DFT results

Task: estimate the DFT-PBE result for orthorhombic TiV2W3N6 [No. 44] (+3% uniaxial strain along [001]).
Answer: volume 9.8 Å³ per atom

Task: estimate the DFT-PBEsol result for Cd3ZnS4 [Pm] (-0.5% biaxial strain in the (001) plane).
Answer: lattice constant a 6.975 Å, lattice constant b 4.002 Å, lattice constant c 13.47 Å, density 4.756 g/cm³, mean distance to the nearest neighbour 2.430 Å and shortest distance from Cd to its first shell of neighbours 2.489 Å